First-principles data

Mg2Zn3CdSe4Te2 [Cm, monoclinic] was studied in MACE-MPA-0 (machine-learned potential), where its VRH shear modulus G equals 17.91 GPa, its Hill-averaged Young's modulus equals 47.38 GPa, its largest normal-mode wavenumber at the simulation cell's Brillouin-zone center equals 273.9 1/cm, its mixing enthalpy with respect to Cmc21 MgZn2Se2Te and Cmc21 MgCd2Se2Te equals 11.97 meV per atom, its Poisson's ratio νH in the Hill approximation equals 0.323 and its polycrystalline P-wave velocity equals 3.857 km/s.

Within DFT (LDA), B-site Zn in Mg3BN3 (magnesium boron nitride) [P4/mmm, tetragonal] (substitution level 1/8) (remark: doubtful: a missing or small moment may come from starting with too little spin, or none) is found to have a calculated max. energy gap near EF of 0.607 eV.

a SrCuGe(1 1 0) slab [I41md, tetragonal] (7.6 Å thin film) was studied in DFT-HSE06, where its vacuum work function equals 3.37 eV.

Y2ZnAl [Fm-3m, cubic] was studied in DFT-HSE06, where its DOS near EF (about ±0.4 eV) equals 0.475 states/eV per atom.

Within BEEF-vdW, Ge-site Si in TiCoGe [Pnma, orthorhombic] (substitution level 1/8) is found to have a substitution energy of -0.64 eV.

Within DFT-r2SCAN, P-site Sb in Y4AsPSe2 [P2/m, monoclinic] (substitution level 1/4) is found to have a unit cell dimension a of 7.086 Å, a b of 4.092 Å, a lattice constant c of 7.126 Å, an average distance from the impurity site to the 6 nearest atoms of 2.972 Å and a change in cell volume per atom of 1.873 %.

A neutral Nb vacancy in NbMoN [P3m1] (27-atom cell) was studied in DFT-r2SCAN, where its mean radial shift ⟨Δr⟩ of the defect's first neighbours (negative if inward) equals -0.107 Å and its maximum atomic displacement in the host lattice equals 0.160 Å.

Within PET-MAD-S 1.6 (machine-learned potential), La2IrRh2Hg [C2/m, monoclinic] is found to have a VRH shear modulus G of 39.19 GPa, a Hill-averaged Young's modulus of 106.1 GPa, a largest normal-mode wavenumber at the simulation cell's Brillouin-zone center of 226.5 1/cm, a mixing enthalpy with respect to R-3m La2Rh3Hg and R-3m La2Ir3Hg of -1.222 meV per atom, a Poisson's ratio νH in the Hill approximation of 0.354 and a polycrystalline P-wave velocity of 3.792 km/s.

The neutral Se vacancy (site 7 of 9) in ordered PtSe1.8Te0.2 [P3m1, trigonal] (45-atom cell, chemical potentials of the pure elements) was studied in rVV10, where its E_f equals 1.74 eV.

The (11-20) surface of V2O3 [R-3] (7.2 Å film) was studied in DFT-r2SCAN (remark: doubtful), where its total magnetic moment per atom equals 0.47 μB/atom.

A slab cut parallel to the (110) plane of LaCu2 (thickness ≈ 13 Å, Au substituted for the outermost Cu) was studied in DFT-PBEsol, where its vacuum work function equals 3.46 eV.

YZr2Zn9 [R-3m] was studied in MACE-MPA-0 (machine-learned potential) (remark: without LO-TO splitting), where its ω_max(Γ) equals 214 1/cm.